{"formula": "cubic PdPtCuIn", "sg": "#216", "xc": "r²SCAN", "perceptual lightness L*": 80, "a* (CIELAB colour)": 1, "CIE 1976 b* coordinate": 10, "C* (CIELAB color)": 10}
{"formula": "tetragonal Hf2Cd", "sg": "#139", "xc": "r²SCAN", "perceptual lightness L*": 78, "a* (CIELAB colour)": 3, "CIE 1976 b* coordinate": 2, "C* (CIELAB color)": 4}
{"formula": "tetragonal TaZn8", "sg": "#139", "xc": "r²SCAN", "perceptual lightness L*": 81, "a* (CIELAB colour)": 0.00, "CIE 1976 b* coordinate": -1, "C* (CIELAB color)": 1}
{"formula": "rhombohedral Eu2AsI", "sg": "#166", "xc": "r2SCAN+rVV10", "perceptual lightness L*": 56, "a* (CIELAB colour)": 0.00, "CIE 1976 b* coordinate": -2, "C* (CIELAB color)": 2}
{"formula": "Pt2B", "sg": "Fm-3m", "xc": "r²SCAN", "perceptual lightness L*": 79, "a* (CIELAB colour)": 0.00, "CIE 1976 b* coordinate": -2, "C* (CIELAB color)": 2}
{"formula": "La3Rh4Zn7", "sg": "C2/m", "xc": "r²SCAN", "perceptual lightness L*": 79, "a* (CIELAB colour)": 0.00, "CIE 1976 b* coordinate": 1, "C* (CIELAB color)": 1}
{"formula": "tetragonal FeIr3", "sg": "#123", "xc": "r²SCAN", "perceptual lightness L*": 87, "a* (CIELAB colour)": 1, "CIE 1976 b* coordinate": 1, "C* (CIELAB color)": 1}
{"formula": "orthorhombic La4Pt3Cu", "sg": "#25", "xc": "r²SCAN", "perceptual lightness L*": 71, "a* (CIELAB colour)": 2, "CIE 1976 b* coordinate": -1, "C* (CIELAB color)": 2}
{"formula": "tetragonal La2Au3Ga4Ge", "sg": "#115", "xc": "r²SCAN", "perceptual lightness L*": 79, "a* (CIELAB colour)": -1, "CIE 1976 b* coordinate": 3, "C* (CIELAB color)": 3}
{"formula": "LaTc2Si2B", "sg": "P4/mmm", "xc": "r²SCAN", "perceptual lightness L*": 74, "a* (CIELAB colour)": 2, "CIE 1976 b* coordinate": 10, "C* (CIELAB color)": 10}
{"formula": "trigonal Rb3Li2ZnF9", "sg": "#164", "xc": "r²SCAN", "perceptual lightness L*": 27, "a* (CIELAB colour)": 12, "CIE 1976 b* coordinate": -42, "C* (CIELAB color)": 43}
{"formula": "cubic MgPdAgGa", "sg": "#216", "xc": "r²SCAN", "perceptual lightness L*": 83, "a* (CIELAB colour)": 28, "CIE 1976 b* coordinate": 32, "C* (CIELAB color)": 43}
{"formula": "monoclinic CaY4S4", "sg": "#12", "xc": "r²SCAN", "perceptual lightness L*": 77, "a* (CIELAB colour)": -4, "CIE 1976 b* coordinate": 25, "C* (CIELAB color)": 25}
{"formula": "monoclinic YAg2Au8", "sg": "#12", "xc": "r²SCAN", "perceptual lightness L*": 85, "a* (CIELAB colour)": -1, "CIE 1976 b* coordinate": 16, "C* (CIELAB color)": 16}
{"formula": "tetragonal BaCdBi2", "sg": "#139", "xc": "r2SCAN+rVV10", "perceptual lightness L*": 70, "a* (CIELAB colour)": 0.00, "CIE 1976 b* coordinate": -10, "C* (CIELAB color)": 10}
{"formula": "rhombohedral CeCm4N5", "sg": "#166", "xc": "r²SCAN", "perceptual lightness L*": 61, "a* (CIELAB colour)": 4, "CIE 1976 b* coordinate": 2, "C* (CIELAB color)": 4}